tetragonal Li<sub>2</sub>CdSiTe<sub>4</sub> (I-42m, no. 121)
functional: PBEsol+D3
calculated energy gap: 1.35 eV

monoclinic Zn<sub>2</sub>GaAl (C2/m, no. 12), +1.2% biaxial strain parallel to (001)
functional: LDA
calculated energy gap: 0.00 eV

monoclinic C<sub>10</sub>H<sub>8</sub>N<sub>2</sub>S<sub>2</sub> (P2<sub>1</sub>/c, no. 14), under 2 GPa
functional: HISS
calculated energy gap: 3.76 eV

tetragonal PdAuAl<sub>2</sub> (P4/mmm, no. 123)
functional: HSE06
calculated energy gap: 0.00 eV